Simulation summary

| Crystal | Case | Theory | Remark | Standard deviation of the initial-state S 2p core-level shift across atoms [eV] |
|---|---|---|---|---|
| amorphous Al2O3 on monolayer MoS2 | mean line of the regular S atoms inside the monolayer MoS2 in a stack | PBEsol on HSE06+D3(BJ) geometries | one small model of the interface | 0.05 |